Simulation summary

Q: What does DFT (r2SCAN) give for an O atom (neighbours Zn at 1.96 Å (which has 5 O), In at 2.04 Å (5 O), In at 2.06 Å (6 O); 3.15 Å from the defect) at an O vacancy holding one H (charge -1; as H on metal; the missing O was bonded to 3 In; nearest metals In at 1.4 Å, In at 2.2 Å, In at 2.6 Å, In at 3.6 Å and Ga at 3.8 Å) in amorphous InGaZnO_x (In/Ga/Zn molar ratio 4/1/1) (remark: not checked against measurements; a learned potential made the glass; metals trap two of the electrons, and in HSE06 such forms are almost never as stable as charge +1; includes a lasting rearrangement of the glass; without the cell's charged background, about 0.2 eV higher per unit of positive charge; with the core hole its sign may differ)?
A: The initial-state O 1s binding-energy shift (relative to its element's mean in the defect-free film) is -0.84 eV and the initial-state O 1s binding-energy shift (relative to the same atom without the defect) is -0.78 eV.

Task: estimate the DFT (r2SCAN) result for an O atom (bonded to 4 In; 2.84 Å from the defect) at an O vacancy (charge +2; the missing O was bonded to 3 In; nearest metals In at 2.4 Å, In at 2.5 Å, Zn at 2.8 Å, In at 3.2 Å and In at 3.4 Å) in amorphous oxide of In and Zn in the atomic ratio 2:1 (remark: not checked against measurements; a learned potential made the glass; without the cell's charged background, about 0.2 eV higher per unit of positive charge; with the core hole its sign may differ).
Answer: initial-state O 1s binding-energy shift (relative to its element's mean in the defect-free film) 0.49 eV and initial-state O 1s binding-energy shift (relative to the same atom without the defect) 0.40 eV

Task: estimate the DFT (r2SCAN) result for an O atom (bonded to 3 Ga; 2.79 Å from the defect) at an O vacancy holding one H (charge +1; as H on metal; the missing O was bonded to 3 Ga; nearest metals Ga at 1.9 Å, Ga at 2.1 Å, Ga at 2.4 Å, Ga at 3.4 Å and Ga at 3.6 Å) in amorphous In-Ga oxide (In:Ga = 1:5) (remark: not checked against measurements; a learned potential made the glass; includes a lasting rearrangement of the glass; without the cell's charged background, about 0.2 eV higher per unit of positive charge; with the core hole its sign may differ).
Answer: initial-state O 1s binding-energy shift (relative to its element's mean in the defect-free film) -0.20 eV and initial-state O 1s binding-energy shift (relative to the same atom without the defect) 0.00 eV

Task: estimate the DFT (r2SCAN) result for an O atom (bonded to 1 In, 1 Ga and 1 Zn; 2.83 Å from the defect) at an O vacancy holding two H (charge 0; as two H on metals; the missing O was bonded to 1 In, 1 Ga and 1 Zn; nearest metals Zn at 1.8 Å, Ga at 2.1 Å, In at 2.6 Å, Ga at 3.1 Å and Ga at 3.2 Å) in amorphous InGaZnO_x (In/Ga/Zn molar ratio 1/2/1) (remark: not checked against measurements; a learned potential made the glass; with the core hole its sign may differ).
Answer: initial-state O 1s binding-energy shift (relative to its element's mean in the defect-free film) 0.05 eV and initial-state O 1s binding-energy shift (relative to the same atom without the defect) -0.20 eV

Q: What does DFT (r2SCAN) give for an O atom (bonded to 2 In and 1 Ga; 2.06 Å from the defect) at interstitial H (charge -1; as a hydroxyl; nearest metals Ga at 2.5 Å, Ga at 2.6 Å, In at 2.9 Å, In at 3.1 Å and Ga at 3.3 Å) in amorphous oxide of In and Ga in the atomic ratio 1:2 (remark: not checked against measurements; a learned potential made the glass; it may ionize in a larger cell; metals trap two of the electrons, and in HSE06 such forms are almost never as stable as charge +1; without the cell's charged background, about 0.2 eV higher per unit of positive charge; with the core hole its sign may differ)?
A: The initial-state O 1s binding-energy shift (relative to its element's mean in the defect-free film) is 0.14 eV and the initial-state O 1s binding-energy shift (relative to the same atom without the defect) is 0.29 eV.

Task: estimate the DFT (r2SCAN) result for an O atom (bonded to 2 In and 2 Zn; 3.05 Å from the defect) at an O vacancy holding one H (charge -1; as H on metal; the missing O was bonded to 2 In and 2 Zn; nearest metals In at 1.9 Å, Zn at 2.1 Å, Zn at 2.1 Å, In at 2.2 Å and Zn at 3.5 Å) in amorphous oxide of In and Zn in the atomic ratio 1:2 (remark: not checked against measurements; a learned potential made the glass; it may ionize in a larger cell; metals trap two of the electrons, and in HSE06 such forms are almost never as stable as charge +1; without the cell's charged background, about 0.2 eV higher per unit of positive charge; with the core hole its sign may differ).
Answer: initial-state O 1s binding-energy shift (relative to its element's mean in the defect-free film) 0.23 eV and initial-state O 1s binding-energy shift (relative to the same atom without the defect) -0.01 eV

Task: estimate the DFT (r2SCAN) result for an O atom (bonded to 1 Ga and 2 Zn; 3.28 Å from the defect) at interstitial H (charge +1; as a hydroxyl; nearest metals In at 2.5 Å, Zn at 2.5 Å, Zn at 2.5 Å, Ga at 2.8 Å and Zn at 3.1 Å) in amorphous-phase InGaZnO<sub>4</sub> (remark: not checked against measurements; a learned potential made the glass; without the cell's charged background, about 0.2 eV higher per unit of positive charge; with the core hole its sign may differ).
Answer: initial-state O 1s binding-energy shift (relative to its element's mean in the defect-free film) 0.47 eV and initial-state O 1s binding-energy shift (relative to the same atom without the defect) 0.10 eV

Q: What does DFT (r2SCAN) give for an O atom (bonded to 2 Ga and 2 Zn; 3.57 Å from the defect) at an O vacancy (charge +2; the missing O was bonded to 2 Ga and 2 Zn; nearest metals Ga at 2.1 Å, Ga at 2.3 Å, Zn at 2.4 Å, Zn at 2.7 Å and Ga at 3.6 Å) in amorphous oxide of Ga and Zn in the atomic ratio 2:1 (remark: not checked against measurements; a learned potential made the glass; without the cell's charged background, about 0.2 eV higher per unit of positive charge; with the core hole its sign may differ)?
A: The initial-state O 1s binding-energy shift (relative to its element's mean in the defect-free film) is 0.28 eV and the initial-state O 1s binding-energy shift (relative to the same atom without the defect) is 0.22 eV.

Task: estimate the DFT (r2SCAN) result for an O atom (bonded to 3 In and 1 Ga; 3.66 Å from the defect) at interstitial H (charge +1; as a hydroxyl; nearest metals In at 2.3 Å, In at 2.6 Å, In at 2.7 Å, In at 2.7 Å and Ga at 3.0 Å) in amorphous In-Ga oxide (In:Ga = 2:1) (remark: not checked against measurements; a learned potential made the glass; without the cell's charged background, about 0.2 eV higher per unit of positive charge; with the core hole its sign may differ).
Answer: initial-state O 1s binding-energy shift (relative to its element's mean in the defect-free film) -0.07 eV and initial-state O 1s binding-energy shift (relative to the same atom without the defect) -0.02 eV

Task: estimate the DFT (r2SCAN) result for an O atom (bonded to 2 Ga and 2 Zn; 1.78 Å from the defect) at an O vacancy with one H 4.0 Å away (charge -1; as H on metal; the missing O was bonded to 2 Ga and 2 Zn; the metals nearest to the vacant site are Ga at 1.3 Å, Zn at 1.8 Å, Zn at 2.0 Å, Zn at 3.1 Å and Ga at 3.6 Å) in amorphous InGaZnO_x (In/Ga/Zn molar ratio 1/3/6) (remark: not checked against measurements; a learned potential made the glass; metals trap two of the electrons, and in HSE06 such forms are almost never as stable as charge +1; includes a lasting rearrangement of the glass; without the cell's charged background, about 0.2 eV higher per unit of positive charge; with the core hole its sign may differ).
Answer: initial-state O 1s binding-energy shift (relative to its element's mean in the defect-free film) -0.07 eV and initial-state O 1s binding-energy shift (relative to the same atom without the defect) -0.56 eV

Task: estimate the DFT (r2SCAN) result for an O atom (bonded to 4 In; 2.39 Å from the defect) at an O vacancy with one H 2.3 Å away (charge -1; as H on metal; the missing O was bonded to 1 In and 2 Zn; the metals nearest to the vacant site are Zn at 1.5 Å, Zn at 1.6 Å, In at 1.8 Å, In at 3.0 Å and In at 3.7 Å) in amorphous oxide of In and Zn in the atomic ratio 5:1 (remark: not checked against measurements; a learned potential made the glass; it may ionize in a larger cell; metals trap two of the electrons, and in HSE06 such forms are almost never as stable as charge +1; without the cell's charged background, about 0.2 eV higher per unit of positive charge; with the core hole its sign may differ).
Answer: initial-state O 1s binding-energy shift (relative to its element's mean in the defect-free film) -0.48 eV and initial-state O 1s binding-energy shift (relative to the same atom without the defect) -0.30 eV

Task: estimate the DFT (r2SCAN) result for an O atom (bonded to 2 In and 1 Zn; 2.57 Å from the defect) at interstitial H (charge +1; as a hydroxyl; nearest metals Zn at 2.4 Å, In at 2.5 Å, Zn at 2.5 Å, In at 2.6 Å and Zn at 3.0 Å) in amorphous oxide of In and Zn in the atomic ratio 1:3 (remark: not checked against measurements; a learned potential made the glass; without the cell's charged background, about 0.2 eV higher per unit of positive charge; with the core hole its sign may differ).
Answer: initial-state O 1s binding-energy shift (relative to its element's mean in the defect-free film) -0.17 eV and initial-state O 1s binding-energy shift (relative to the same atom without the defect) 0.00 eV

Q: What does DFT (r2SCAN) give for an O atom (bonded to 1 Ga and 3 Zn; 3.25 Å from the defect) at an O vacancy holding one H (charge +1; as H on metal; the missing O was bonded to 3 In; nearest metals In at 2.1 Å, In at 2.2 Å, In at 2.6 Å, Ga at 2.7 Å and Ga at 3.2 Å) in amorphous InGaZnO_x (In/Ga/Zn molar ratio 2/1/3) (remark: not checked against measurements; a learned potential made the glass; without the cell's charged background, about 0.2 eV higher per unit of positive charge; with the core hole its sign may differ)?
A: The initial-state O 1s binding-energy shift (relative to its element's mean in the defect-free film) is 0.08 eV and the initial-state O 1s binding-energy shift (relative to the same atom without the defect) is 0.12 eV.

Q: What does DFT (r2SCAN) give for an O atom (bonded to 2 Ga and 1 Zn; 3.36 Å from the defect) at interstitial H (charge +1; as a hydroxyl; nearest metals Ga at 2.3 Å, Zn at 2.3 Å, Ga at 2.7 Å, Ga at 3.0 Å and Ga at 3.6 Å) in amorphous oxide of Ga and Zn in the atomic ratio 5:1 (remark: not checked against measurements; a learned potential made the glass; without the cell's charged background, about 0.2 eV higher per unit of positive charge; with the core hole its sign may differ)?
A: The initial-state O 1s binding-energy shift (relative to its element's mean in the defect-free film) is 0.23 eV and the initial-state O 1s binding-energy shift (relative to the same atom without the defect) is 0.37 eV.

Q: What does DFT (r2SCAN) give for an O atom (bonded to 1 In, 1 Ga and 1 Zn; 3.07 Å from the defect) at an O vacancy holding one H (charge +1; as H on metal; the missing O was bonded to 1 Ga and 3 Zn; nearest metals Ga at 1.8 Å, Zn at 2.1 Å, Zn at 2.4 Å, Zn at 2.5 Å and In at 3.2 Å) in amorphous InGaZnO_x (In/Ga/Zn molar ratio 3/2/1) (remark: not checked against measurements; a learned potential made the glass; without the cell's charged background, about 0.2 eV higher per unit of positive charge; with the core hole its sign may differ)?
A: The initial-state O 1s binding-energy shift (relative to its element's mean in the defect-free film) is -0.10 eV and the initial-state O 1s binding-energy shift (relative to the same atom without the defect) is 0.22 eV.

Q: What does DFT (r2SCAN) give for an O atom (bonded to 2 In and 2 Zn; to 2 In and 1 Zn without the defect; 3.75 Å from the defect) at interstitial H (charge +1; as a hydroxyl; nearest metals Zn at 2.4 Å, Zn at 2.4 Å, Zn at 2.5 Å, In at 2.7 Å and Zn at 2.7 Å) in amorphous oxide of In and Zn in the atomic ratio 1:5 (remark: not checked against measurements; a learned potential made the glass; without the cell's charged background, about 0.2 eV higher per unit of positive charge; with the core hole its sign may differ)?
A: The initial-state O 1s binding-energy shift (relative to its element's mean in the defect-free film) is 0.27 eV and the initial-state O 1s binding-energy shift (relative to the same atom without the defect) is 0.55 eV.

Task: estimate the DFT (r2SCAN) result for an O atom (bonded to 4 Zn; 2.88 Å from the defect) at an O vacancy holding two H (charge +2; as one H on metal and a hydroxyl; the missing O was bonded to 2 Ga and 1 Zn; nearest metals Ga at 1.7 Å, Zn at 2.0 Å, Ga at 2.9 Å, Zn at 3.0 Å and Ga at 3.3 Å) in amorphous oxide of Ga and Zn in the atomic ratio 1:5 (remark: not checked against measurements; a learned potential made the glass; without the cell's charged background, about 0.2 eV higher per unit of positive charge; with the core hole its sign may differ).
Answer: initial-state O 1s binding-energy shift (relative to its element's mean in the defect-free film) 0.27 eV and initial-state O 1s binding-energy shift (relative to the same atom without the defect) 0.12 eV

Q: What does DFT (r2SCAN) give for an O atom (neighbours Zn at 1.99 Å (which has 4 O), In at 2.10 Å (6 O), In at 2.23 Å (6 O), In at 2.28 Å (5 O)) in amorphous oxide of In and Zn in the atomic ratio 1:1 (quenched structure 5, no defects) (remark: not checked against measurements; a learned potential made the glass)?
A: The initial-state O 1s binding-energy shift (relative to its element's mean in the defect-free film) is -0.02 eV.

Q: What does DFT (r2SCAN) give for an O atom (neighbours Ga at 1.91 Å (which has 4 O), Zn at 1.98 Å (4 O), In at 2.12 Å (6 O), In at 2.24 Å (5 O)) in amorphous InGaZnO_x (In/Ga/Zn molar ratio 1/4/1) (quenched structure 7, no defects) (remark: not checked against measurements; a learned potential made the glass)?
A: The initial-state O 1s binding-energy shift (relative to its element's mean in the defect-free film) is 0.53 eV.

Task: estimate the DFT (r2SCAN) result for an O atom (bonded to 2 In and 1 Zn; 3.41 Å from the defect) at an O vacancy holding two H (charge +2; as one H on metal and a hydroxyl; the missing O was bonded to 2 In and 2 Zn; nearest metals Zn at 1.9 Å, In at 2.2 Å, In at 2.5 Å, Zn at 2.6 Å and Ga at 3.3 Å) in amorphous InGaZnO_x (In/Ga/Zn molar ratio 1/1/2) (remark: not checked against measurements; a learned potential made the glass; without the cell's charged background, about 0.2 eV higher per unit of positive charge; with the core hole its sign may differ).
Answer: initial-state O 1s binding-energy shift (relative to its element's mean in the defect-free film) -0.89 eV and initial-state O 1s binding-energy shift (relative to the same atom without the defect) 0.05 eV

Task: estimate the DFT (r2SCAN) result for an O atom (bonded to 4 In; 3.83 Å from the defect) at an O vacancy holding one H (charge -1; as H on metal; the missing O was bonded to 3 In and 1 Ga; nearest metals In at 1.8 Å, Ga at 1.9 Å, In at 2.4 Å, In at 2.8 Å and In at 3.4 Å) in amorphous InGaZnO_x (In/Ga/Zn molar ratio 10/1/1) (remark: not checked against measurements; a learned potential made the glass; it may ionize in a larger cell; metals trap two of the electrons, and in HSE06 such forms are almost never as stable as charge +1; without the cell's charged background, about 0.2 eV higher per unit of positive charge; with the core hole its sign may differ).
Answer: initial-state O 1s binding-energy shift (relative to its element's mean in the defect-free film) 0.24 eV and initial-state O 1s binding-energy shift (relative to the same atom without the defect) -0.08 eV

Task: estimate the DFT (r2SCAN) result for an O atom (bonded to 3 In; to 4 In without the defect; 1.90 Å from the defect) at interstitial H (charge -1; as a hydroxyl; nearest metals In at 2.4 Å, In at 2.7 Å, In at 2.7 Å, In at 3.0 Å and Ga at 3.2 Å) in amorphous InGaZnO_x (In/Ga/Zn molar ratio 3/1/1) (remark: not checked against measurements; a learned potential made the glass; the structure isn't a minimum in HSE06; it may ionize in a larger cell; metals trap two of the electrons, and in HSE06 such forms are almost never as stable as charge +1; without the cell's charged background, about 0.2 eV higher per unit of positive charge; with the core hole its sign may differ).
Answer: initial-state O 1s binding-energy shift (relative to its element's mean in the defect-free film) -0.21 eV and initial-state O 1s binding-energy shift (relative to the same atom without the defect) -0.30 eV

Task: estimate the DFT (r2SCAN) result for an O atom (bonded to 1 In, 1 Ga and 1 Zn; 3.68 Å from the defect) at interstitial H (charge +1; as a hydroxyl; nearest metals Ga at 2.4 Å, In at 2.6 Å, Ga at 2.7 Å, Zn at 2.9 Å and Ga at 3.2 Å) in amorphous InGaZnO_x (In/Ga/Zn molar ratio 1/3/2) (remark: not checked against measurements; a learned potential made the glass; without the cell's charged background, about 0.2 eV higher per unit of positive charge; with the core hole its sign may differ).
Answer: initial-state O 1s binding-energy shift (relative to its element's mean in the defect-free film) -0.29 eV and initial-state O 1s binding-energy shift (relative to the same atom without the defect) 0.09 eV

Q: What does DFT (r2SCAN) give for an O atom (bonded to 2 In and 1 Ga; 3.06 Å from the defect) at an O vacancy holding one H (charge -1; as H on metal; the missing O was bonded to 4 In; nearest metals In at 2.0 Å, In at 2.1 Å, In at 2.3 Å, In at 2.4 Å and In at 3.8 Å) in amorphous oxide of In and Ga in the atomic ratio 1:1 (remark: not checked against measurements; a learned potential made the glass; it may ionize in a larger cell; metals trap two of the electrons, and in HSE06 such forms are almost never as stable as charge +1; without the cell's charged background, about 0.2 eV higher per unit of positive charge; with the core hole its sign may differ)?
A: The initial-state O 1s binding-energy shift (relative to its element's mean in the defect-free film) is -0.24 eV and the initial-state O 1s binding-energy shift (relative to the same atom without the defect) is 0.05 eV.